First-principles data

DFT (PBEsol) predicts that tetragonal Pb2GaBiO6 in P4/mmm (remark: doubtful) has a density of states within about 0.2 eV of the Fermi energy of 0.095 states/eV per atom.
DFT (PBE) predicts that tetragonal MnNiAgAl in P4mm has a density of states within about 0.2 eV of the Fermi energy of 0.540 states/eV per atom, an average v_F of 3.883 10⁵ m/s, a degree of spin polarisation around E_F of -26.01 % and a largest on-site spin moment of 2.963 μ_B.